DFT results

CO on Rh(100) | rev-vdW-DF2 | shortest C-Rh distance (adsorbate C, surface Rh): 2.02 Å | C-O bond length of the adsorbed species: 1.17 Å
CH3_ad on the RhAl(110) facet terminated by both Al and Rh and already bearing CH2CHCH2 at a surface density of 3.0 nm⁻², 1.01 nm² cell | rev-vdW-DF2 | shortest C-Rh distance (adsorbate C, surface Rh): 2.18 Å | C-H bond length of the adsorbed species: 1.10 Å